Hf2Rh3Y (P4/mmm)
functional: r2SCAN
lattice parameter along the a axis: 3.243 angstrom
cell length c: 10.44 angstrom
mass per unit volume: 11.41 g/cm3
mean nearest-neighbour distance: 2.802 angstrom
separation of the closest pair of atoms: 2.718 angstrom

TiS5 (Cmcm), sheet, 3 layers
functional: MS-PBEl
remark: doubtful
WF: 5.0 eV

Mg2SiO4 (Fd-3m)
functional: HSE06
theoretical maximum gap around the Fermi energy: 6.985 eV
theoretical HOMO-LUMO energy gap ΔEHL: 6.985 eV
observed: Mg2SiO4 (forsterite, Pnma): optical gap = 7.5 eV (single crystal, onset of absorption, possibly excitonic, band gap may be higher, optical transmission)

Cl6K2SbTl (R3), neutral vacant K site (Va_K) (site 2 of 2), 30-atom cell, μi = μi(pure element)
functional: BLYP
E_f: 4.8 eV

stannite CdCu2Se4Sn (I-42m), Ni incorporated on the Sn sublattice (Ni_Sn), 1 of 4 replaced
functional: PBEsol
remark: doubtful: the moment doesn't fit the electron count, so bands are partly filled on this k-mesh
M_tot per cell: 0.907 μB
largest local magnetic moment (spin contribution): 0.497 μB

AlGaS4Sr (I222)
functional: LDA
incompressibility: 45 GPa

AgAu4Ni (P4/mmm), (101) slab, 11.1 Å slab
functional: r2SCAN
surface energy γ: 1.3 J/m2

ZrNb5C5 (P-1)
functional: PBEsol
density of states N(E) averaged over approximately EF ± 0.4 eV: 0.379 states/eV per atom

InSnSr2 (P21/m)
functional: HSE06
density of states N(E) averaged over approximately EF ± 0.2 eV: 0.441 states/eV per atom

Bi3InSe6 (Cm)
functional: r²SCAN+D3(BJ)
lattice parameter along the a axis: 7.084 angstrom
unit-cell parameter b: 4.097 angstrom
cell length c: 19.49 angstrom

Ba3Hf2ZrO9 (P-3m1), neutral Ba vacancy (site 1 of 2), 45-atom cell, from the pure elements
functional: r²SCAN+D3(BJ)-ATM
E_f: 9.8 eV

Na2HgF4 (C2/m), (010) surface, 8.5 Å film
functional: PBEsol
valence band maximum below the vacuum level: 6.1 eV